| formula | system | theory | remark | result |
|---|---|---|---|---|
| CsCl-type RuAl(110) / C54 TiSi2(001) junction | bottom → top, 8:5 surface cells, max. strain 1.1%, θ = 24° between close-packed rows of successive crystals, axes a < b < c | PBEsol + Landauer transport | the same calculation in r2SCAN missed its lab check on sharp joins of pure metals; an idealized interface | specific resistance 1.97 fΩ m²; mean electron reflection probability (incident from the lower RuAl) 77.6 %; mean electron reflection probability (incident from the upper TiSi2) 42.2 %; Landauer conductance per area 0.3047 ×10¹⁵ S/m² |
| the hcp Ru(0001) / 15.8 O atoms per nm² / hcp Ru(0001) junction | listed from the bottom up, close-packed rows parallel | r²SCAN + Landauer transport | this method missed its lab check on sharp joins of pure metals; an idealized interface | specific resistance 0.733 fΩ m²; mean electron reflection probability 55.4 %; Landauer conductance per area 0.7565 ×10¹⁵ S/m² |
| hcp Ru(0001) / 2 atomic planes of bcc Mo(110) / hcp Ru(0001) junction | layers named in order from the bottom, domain matching 15:14:15 in surface cells, strain within 1.8%, close-packed rows offset in azimuth by 11° then 11° relative to the preceding layer | PBEsol + Landauer transport | the same calculation in r2SCAN missed its lab check on sharp joins of pure metals; an idealized interface | specific resistance 0.960 fΩ m²; mean electron reflection probability 61.4 %; Landauer conductance per area 0.6395 ×10¹⁵ S/m² |
| the Σ9 (221)[1-10] symmetric tilt grain boundary in CsCl-type IrAl | - | PBEsol + Landauer transport | the same calculation in r2SCAN missed its lab check on pure metals' clean boundaries; may not be converged | specific resistance 4.31 fΩ m²; mean electron reflection probability 58.4 %; Landauer conductance per area 0.1354 ×10¹⁵ S/m² |
| the B20 CoSi(001) / about 10 Å of melt-quenched TiN / B20 CoSi(001) junction | the lowest in energy of 3 small samples, listed from the bottom up, close-packed rows parallel | r²SCAN + Landauer transport | this method missed its lab check on sharp joins of pure metals; a learned potential made the glass; the film is partly ordered; sensitive to the cell, as the crystal has few channels | specific resistance 92.1 fΩ m²; mean electron reflection probability 85.8 %; Landauer conductance per area 0.009317 ×10¹⁵ S/m² |
| Rh/N/Rh sandwich with fcc (111) leads and an N coverage of 12.4 atoms/nm² | listed bottom first, close-packed rows parallel across the junction, the two leads twinned | r²SCAN + Landauer transport | this method missed its lab check on sharp joins of pure metals; an idealized interface; it has moments that may be an artifact | specific resistance 0.827 fΩ m²; mean electron reflection probability 64.3 %; Landauer conductance per area 0.7766 ×10¹⁵ S/m² |
| W/TiN/W sandwich with bcc (110) metal and a 3-plane, N-terminated B1 TiN(111) interlayer | bottom-up, matched 10:9:10 in-plane cells, ≤ 1.3% lattice strain, aligned close-packed directions | r²SCAN + Landauer transport | this method missed its lab check on sharp joins of pure metals; an idealized interface | specific resistance 2.69 fΩ m²; mean electron reflection probability 68.6 %; Landauer conductance per area 0.2553 ×10¹⁵ S/m² |
| the Σ11 (113)[1-10] symmetric tilt grain boundary in bcc Nb | - | PBEsol + Landauer transport | the same calculation in r2SCAN missed its lab check | specific resistance 0.585 fΩ m²; mean electron reflection probability 52.9 %; Landauer conductance per area 0.9051 ×10¹⁵ S/m² |
| the (10-12)[1-210] symmetric tilt grain boundary in hcp Hf | - | LAK + Landauer transport | the same calculation in r2SCAN missed its lab check | specific resistance 1.05 fΩ m²; mean electron reflection probability 35.9 %; Landauer conductance per area 0.3432 ×10¹⁵ S/m² |
| Σ5 (310)[001] symmetric tilt grain boundary in bcc Ta | - | r²SCAN + Landauer transport | this method missed its lab check | specific resistance 1.32 fΩ m²; mean electron reflection probability 69.9 %; Landauer conductance per area 0.5308 ×10¹⁵ S/m² |
| the (213) twin boundary in MnP-type NiSi | - | LAK + Landauer transport | the same calculation in r2SCAN missed its lab check on pure metals' clean boundaries | specific resistance 2.55 fΩ m²; mean electron reflection probability 60.6 %; Landauer conductance per area 0.2371 ×10¹⁵ S/m² |
| fcc Cu(111) / W-terminated W5Si3-type W5Si3(110) junction | listed bottom to top, 12:2 surface-cell match, strain ≤ 1.8%, close-packed rows parallel | LAK + Landauer transport | the same calculation in r2SCAN missed its lab check on sharp joins of pure metals; an idealized interface; a lower structure may exist | specific resistance 2.65 fΩ m²; mean electron reflection probability (incident from the lower Cu) 78.2 %; mean electron reflection probability (incident from the upper W5Si3) 50.9 %; Landauer conductance per area 0.2433 ×10¹⁵ S/m² |
| the fcc Cu(111) / 12 Si atoms per nm² / fcc Cu(111) junction | listed from the bottom up, close-packed rows parallel, the two leads twinned | r²SCAN + Landauer transport | this method missed its lab check on sharp joins of pure metals; an idealized interface; a lower structure may exist | specific resistance 0.410 fΩ m²; mean electron reflection probability 31.4 %; Landauer conductance per area 0.7653 ×10¹⁵ S/m² |
| the rock-salt ZrN(001) / fcc Rh(111) junction | listed from the bottom up, matched at 3:5 surface cells, strained by up to 1.2%, each crystal's close-packed rows turned from the last one's by 14° | LAK + Landauer transport | the same calculation in r2SCAN missed its lab check on sharp joins of pure metals; an idealized interface | specific resistance 9.28 fΩ m²; mean electron reflection probability (incident from the lower ZrN) 90.4 %; mean electron reflection probability (incident from the upper Rh) 95.5 %; Landauer conductance per area 0.1002 ×10¹⁵ S/m² |
| CsCl-type RuAl(110) / about 10 Å of melt-quenched Ta2N / CsCl-type RuAl(110) junction | ground state among 3 small samples only, first-named layer at the bottom, close-packed rows parallel across the stack | r²SCAN + Landauer transport | this method missed its lab check on sharp joins of pure metals; a learned potential made the glass; the film has at least partly crystallized; it has moments that may be an artifact | specific resistance 4.48 fΩ m²; mean electron reflection probability 85.9 %; Landauer conductance per area 0.1916 ×10¹⁵ S/m² |
| Σ5 (201) twin boundary in B20 CoSi | - | r²SCAN + Landauer transport | this method missed its lab check on pure metals' clean boundaries; sensitive to the cell, as the crystal has few channels; may not be converged | specific resistance 194 fΩ m²; mean electron reflection probability 92.7 %; Landauer conductance per area 0.004787 ×10¹⁵ S/m² |
| bcc W(110) / 4 atomic planes of W2N (fcc metal with ordered N in half of its octahedral holes)(001) / bcc W(110) junction | layers named in order from the bottom, domain matching 8:3:8 in surface cells, strain within 3%, close-packed rows offset in azimuth by 8° then 8° relative to the preceding layer | PBEsol+SOC + Landauer transport | the same calculation in r2SCAN missed its lab check on sharp joins of pure metals; an idealized interface; a layer is distorted or partly rebuilt; a lower structure may exist | specific resistance 2.80 fΩ m²; mean electron reflection probability 68.3 %; Landauer conductance per area 0.2440 ×10¹⁵ S/m² |
| junction of face-centered cubic copper (111) and hexagonal close-packed ruthenium (0001) with 6.8 chlorine atoms per square nanometer between them | listed bottom to top, common cell with 13:12 surface unit cells, peak strain 1.4%, successive crystals' close-packed directions rotated 16° | LAK + Landauer transport | the same calculation in r2SCAN missed its lab check on sharp joins of pure metals; an idealized interface | specific resistance 2.84 fΩ m²; mean electron reflection probability (incident from the lower Cu) 74.9 %; mean electron reflection probability (incident from the upper Ru) 83.9 %; Landauer conductance per area 0.2794 ×10¹⁵ S/m² |
| the fcc Cu(111) / B20 RhSi(001) junction | listed from the bottom up, matched at 15:4 surface cells, strained by up to 2.4%, each crystal's close-packed rows turned from the last one's by 6° | PBEsol + Landauer transport | the same calculation in r2SCAN missed its lab check on sharp joins of pure metals; an idealized interface; sensitive to the cell, as the crystal has few channels | specific resistance 14.5 fΩ m²; mean electron reflection probability (incident from the lower Cu) 95.6 %; mean electron reflection probability (incident from the upper RhSi) 46.7 %; Landauer conductance per area 0.04901 ×10¹⁵ S/m² |
| asymmetric 52.2° grain boundary (5 -11 3)/(-5 -9 7) (Σ31) in bcc Mo | - | r²SCAN + Landauer transport | this method missed its lab check | specific resistance 0.913 fΩ m²; mean electron reflection probability (incident from the (5 -11 3) grain) 52.5 %; mean electron reflection probability (incident from the (-5 -9 7) grain) 52.1 %; Landauer conductance per area 0.5726 ×10¹⁵ S/m² |
| the hcp Ru(0001) / 4 atomic planes of CsCl-type NiAl(110) / hcp Ru(0001) junction | listed from the bottom up, matched at 13:7:13 surface cells, strained by up to 1.5%, close-packed rows parallel | PBEsol + Landauer transport | the same calculation in r2SCAN missed its lab check on sharp joins of pure metals; an idealized interface | specific resistance 2.20 fΩ m²; mean electron reflection probability 78.7 %; Landauer conductance per area 0.3579 ×10¹⁵ S/m² |
| junction between (0001)-oriented hcp Ti and (111)-oriented fcc Cu | listed bottom to top, common cell with 3:4 surface unit cells, peak strain 0.3%, successive crystals' close-packed directions rotated 30° | r²SCAN + Landauer transport | this method missed its lab check; an idealized interface; may not be converged | specific resistance 4.80 fΩ m²; mean electron reflection probability (incident from the lower Ti) 75.8 %; mean electron reflection probability (incident from the upper Cu) 85.0 %; Landauer conductance per area 0.1674 ×10¹⁵ S/m² |
| antiphase boundary on (0 0 1) with displacement vector 1/2[1 0 0] in fluorite NiSi2 | - | LAK + Landauer transport | the same calculation in r2SCAN missed its lab check on pure metals' clean boundaries | specific resistance 0.729 fΩ m²; mean electron reflection probability 26.4 %; Landauer conductance per area 0.3624 ×10¹⁵ S/m² |
| L10 TiAl(101) / 4 atomic planes of hcp Ru(0001) / L10 TiAl(101) junction | lowest layer first, 2D unit cells matched 2:4:2, largest strain 2.7%, close-packed atomic rows parallel, two aligned leads | r²SCAN + Landauer transport | this method missed its lab check on sharp joins of pure metals; an idealized interface; may not be converged; its magnetic state is unsure | specific resistance 1.79 fΩ m²; mean electron reflection probability 60.4 %; Landauer conductance per area 0.3377 ×10¹⁵ S/m² |
| the asymmetric 24.7° tilt grain boundary about [110], (-6 6 5)/(-7 7 1) in CsCl-type RuAl | - | PBEsol + Landauer transport | the same calculation in r2SCAN missed its lab check on pure metals' clean boundaries | specific resistance 1.09 fΩ m²; mean electron reflection probability (incident from the (-6 6 5) grain) 60.3 %; mean electron reflection probability (incident from the (-7 7 1) grain) 59.8 %; Landauer conductance per area 0.5486 ×10¹⁵ S/m² |
| Ru/a-Ta2ON/Ru junction with an approximately 10 Å film of melt-quenched Ta2ON between hcp Ru(0001) slabs | average over 3 small realizations, bottom layer first, close-packed rows parallel | r²SCAN + Landauer transport | this method missed its lab check on sharp joins of pure metals; a learned potential made the glass | specific resistance 7.19 fΩ m² |
| the CsCl-type NiAl(110) / L12 Al3Sc(111) junction | listed from the bottom up, matched at 10:4 surface cells, strained by up to 0.6%, each crystal's close-packed rows turned from the last one's by 6° | PBEsol + Landauer transport | the same calculation in r2SCAN missed its lab check on sharp joins of pure metals; an idealized interface | specific resistance 1.84 fΩ m²; mean electron reflection probability (incident from the lower NiAl) 70.1 %; mean electron reflection probability (incident from the upper Al3Sc) 43.3 %; Landauer conductance per area 0.3090 ×10¹⁵ S/m² |
| the fcc Cu(111) / fcc Ir(111) junction | the lowest in energy of 3 small samples, listed from the bottom up, matched at 13:12 surface cells, strained by up to 1.7%, each crystal's close-packed rows turned from the last one's by 16°, with about 50% of the atoms exchanged at random between the two interfacial planes | PBEsol+SOC + Landauer transport | the same calculation in r2SCAN missed its lab check on sharp joins of pure metals; the mixing is imposed, and needn't be stable | specific resistance 0.811 fΩ m²; mean electron reflection probability (incident from the lower Cu) 41.0 %; mean electron reflection probability (incident from the upper Ir) 65.1 %; Landauer conductance per area 0.6540 ×10¹⁵ S/m² |
| fcc Ir bicrystal boundary of Σ3 asymmetric tilt type, (441)∥(225), tilt axis [1-10] | - | PBEsol+SOC + Landauer transport | the same calculation in r2SCAN missed its lab check; may not be converged | specific resistance 0.318 fΩ m²; mean electron reflection probability (incident from the (441) grain) 37.6 %; mean electron reflection probability (incident from the (225) grain) 38.2 %; Landauer conductance per area 1.193 ×10¹⁵ S/m² |
| Cl at 6.7 atoms per nm² sandwiched by CsCl-type RuSi(110) on either side | written bottom/top, parallel close-packed rows | PBEsol + Landauer transport | the same calculation in r2SCAN missed its lab check on sharp joins of pure metals; an idealized interface | specific resistance 6.53 fΩ m²; mean electron reflection probability 74.8 %; Landauer conductance per area 0.1146 ×10¹⁵ S/m² |
| Σ5 (001) twist grain boundary in fcc Au | - | PBEsol + Landauer transport | the same calculation in r2SCAN missed its lab check | specific resistance 0.267 fΩ m²; mean electron reflection probability 18.7 %; Landauer conductance per area 0.7025 ×10¹⁵ S/m² |
| bcc Mo(110) / 1 atomic plane of hcp Ti(0001) / bcc Mo(110) junction | bottom-up, matched 15:14:15 in-plane cells, ≤ 0.9% lattice strain, aligned close-packed directions | LAK + Landauer transport | the same calculation in r2SCAN missed its lab check on sharp joins of pure metals; an idealized interface; a layer is distorted or partly rebuilt | specific resistance 0.790 fΩ m²; mean electron reflection probability 46.5 %; Landauer conductance per area 0.5889 ×10¹⁵ S/m² |